First-principles data

| formula | symmetry | theory | calculated part of the gap that surface states fill [eV] | calculated reach of filled surface states into the gap [eV] | calculated reach of empty surface states into the gap [eV] |
|---|---|---|---|---|---|
| chalcopyrite copper gallium ditelluride | - | a search for surface states (r2SCAN) | 0.00 | 0.00 | 0.00 |
| Ag3AsS3 | R3c | a search for surface states (r2SCAN+rVV10) | 1.19 | 0.00 | 1.20 |